Calculated properties

Sb₂SSeTe (C2/m); rVV10; volume 29.3 Å³ per atom
InAg₂Ca (P6₃/mmc); SevenNet-l3i5 (machine-learned potential); volume 23.7 Å³ per atom